Computed values

NbWMo₂Se₈ [Pmm2], antimony-for-selenium substitution (SbSe) (site 1 of 4), 1 of 16 replaced by rev-vdW-DF2 -> density of states within about 0.4 eV of the Fermi level 0.301 states/eV per atom
orthorhombic ruthenium diboride by SCAN -> density of states within about 0.4 eV of the Fermi level 0.232 states/eV per atom
TiMoSi2 [Pmn21], neutral Si vacancy (next to 3 Mo, 2 Si and 4 Ti), 32-atom cell by PBE -> density of states within about 0.4 eV of the Fermi level 0.654 states/eV per atom
YTh₃ [Pm3̄m], strontium-for-thorium substitution (SrTh), 1 of 24 replaced by r²SCAN+D3(BJ) -> density of states within about 0.4 eV of the Fermi level 1.448 states/eV per atom
GaAl [R-3m], Ge substituting for Ga, 1 in 16 by PBEsol (remark: doubtful) -> density of states within about 0.4 eV of the Fermi level 0.385 states/eV per atom
diniobium carbide (Nb₂C) [P3̄m1], phosphorus-for-carbon substitution (PC), -1% (0001) epitaxial strain, dopant fraction 1/9 by PBEsol -> density of states within about 0.4 eV of the Fermi level 0.486 states/eV per atom
rock salt hafnium nitride [Fm3̄m] by PBE -> density of states within about 0.4 eV of the Fermi level 0.287 states/eV per atom
MoTaTe₄ [P6̄m2], neutral tellurium interstitial (Teᵢ), 24 atoms per supercell by PBE -> density of states within about 0.4 eV of the Fermi level 0.306 states/eV per atom
pyrite-type platinum dibismuthide [Pa3̄] by r2SCAN -> density of states within about 0.4 eV of the Fermi level 0.328 states/eV per atom
hematite (iron(III) oxide) by r2SCAN -> density of states within about 0.4 eV of the Fermi level 0.197 states/eV per atom, spin polarisation near the Fermi level -21.32 %, largest spin moment on one atom 4.183 μB [lab value: ordered moment = 5 μB (α, corundum, for Fe, approximate, neutron diffraction)]
triiron nitride (Fe₃N) [P6₃22], boron-for-nitrogen substitution (BN), 16.7% B-doped by PBE -> density of states within about 0.4 eV of the Fermi level 0.835 states/eV per atom, spin polarisation near the Fermi level -38.37 %, net spin moment of the cell 37.25 μB, largest spin moment on one atom 2.195 μB
Sn₄S₆TeSe [Pm] by r2SCAN -> density of states within about 0.4 eV of the Fermi level 0.099 states/eV per atom
ordered Ga₀.₈Al₀.₂Bi [Cm], silicon-for-gallium substitution (SiGa) (site 1 of 2), 1 of 12 replaced by r2SCAN -> density of states within about 0.4 eV of the Fermi level 0.115 states/eV per atom
L10 NiPt, neutral platinum on the nickel site (PtNi), 32 atoms per supercell by PBEsol -> density of states within about 0.4 eV of the Fermi level 1.413 states/eV per atom, spin polarisation near the Fermi level -37.79 %, largest spin moment on one atom 0.798 μB
SeS₃ [Im3̄m] by PW91 -> density of states within about 0.4 eV of the Fermi level 0.468 states/eV per atom
WC-type TaC [P-6m2] by vdW-DF -> density of states within about 0.4 eV of the Fermi level 0.713 states/eV per atom
Ti₄TaNb₂Al₉ [Pmmm] by r²SCAN+rVV10 -> density of states within about 0.4 eV of the Fermi level 0.547 states/eV per atom
FeB-type HfSi [Pnma] by r²SCAN+D3(BJ)-ATM -> density of states within about 0.4 eV of the Fermi level 0.254 states/eV per atom
TiVP₂Te₆ [C2], selenium-for-phosphorus substitution (Se_P), 25% Se-doped by LDA -> density of states within about 0.4 eV of the Fermi level 0.672 states/eV per atom, spin polarisation near the Fermi level 29.00 %, net spin moment of the cell 3.657 μB, largest spin moment on one atom 1.746 μB
TiTa₂NbC₄ [Cmmm], boron-for-carbon substitution (BC) (next to 1 Nb, 4 Ta and 1 Ti), 25% B-doped by LAK -> density of states within about 0.4 eV of the Fermi level 0.291 states/eV per atom
TiSnSe₄ [Imma] by PBEsol -> density of states within about 0.4 eV of the Fermi level 0.378 states/eV per atom
L12 Ag₃In by PBE (remark: doubtful: the k-mesh, or the interpolation on it, may be too coarse) -> density of states within about 0.4 eV of the Fermi level 0.339 states/eV per atom
Li₆AgZn [R3̄m], neutral silver on the zinc site (AgZn), 32 atoms per supercell by PBEsol -> density of states within about 0.4 eV of the Fermi level 0.407 states/eV per atom
ordered Si₃.₅Ge₀.₅C₃ [Cm], aluminum-for-silicon substitution (AlSi) (site 2 of 7), 14.3% Al-doped by r2SCAN (remark: doubtful) -> density of states within about 0.4 eV of the Fermi level 0.102 states/eV per atom
BaFe₂Al₉ [P6/mmm], nickel-for-iron substitution (NiFe), 1 of 4 replaced by r2SCAN -> density of states within about 0.4 eV of the Fermi level 0.412 states/eV per atom
Si6C5Ge [Cm] by PBE+D3 -> density of states within about 0.4 eV of the Fermi level 0.101 states/eV per atom
TiMoPd₂Si₄ [P4/mmm], gold-for-palladium substitution (AuPd) (next to 2 Pd, 8 Si and 4 Ti), 1 of 8 replaced by PBEsol -> density of states within about 0.4 eV of the Fermi level 0.482 states/eV per atom
CoNi3Si8 [Pmmm], neutral Co-on-Ni antisite (site 1 of 2), 24-atom cell by PBEsol -> density of states within about 0.4 eV of the Fermi level 0.171 states/eV per atom
ordered Ta₀.₅Nb₀.₅Al₃ [P4/mmm], zinc-for-aluminum substitution (ZnAl) (next to 8 Al and 4 Ta), 4.17% Zn-doped by PBE -> density of states within about 0.4 eV of the Fermi level 0.193 states/eV per atom
TaVN₂ [P6̄], antimony-for-tantalum substitution (Sb_Ta) (site 2 of 3), 16.7% Sb-doped by PBEsol -> density of states within about 0.4 eV of the Fermi level 0.263 states/eV per atom
Si₇C [Cm] by GFN1-xTB (tight binding) -> density of states within about 0.4 eV of the Fermi level 0.161 states/eV per atom
hexagonal ReB2 [P63/mmc] by LAK -> density of states within about 0.4 eV of the Fermi level 0.211 states/eV per atom